{"compound": "amorphous InGaZnO4 of low density (5.53 g/cm³)", "system": "O atom (neighbours Ga at 1.85 Å (which has 4 O), In at 2.08 Å (5 O), In at 2.09 Å (5 O)), defect-free, quenched sample 3, 1 eV broadening, energy scale calibrated to ZnO's measured peak", "method": "r2SCAN with half a core hole", "remark": "such values missed their lab check; a learned potential made the glass", "X-ray absorption onset E_onset at the O K edge (0.25 Mb criterion) [eV]": 531.67, "normalized first moment of the O K-edge XAS spectrum over 528–548 eV [eV]": 538.96, "O K-edge XANES peak energy (peak 1 of 4) [eV]": 534.8, "energy of the 2nd of 4 peaks in the O K-edge XANES [eV]": 537.2, "position of the 3rd of 4 oxygen K-edge X-ray absorption peaks [eV]": 538.7, "O K-edge XAS peak position (4th of 4 peaks) [eV]": 544.0}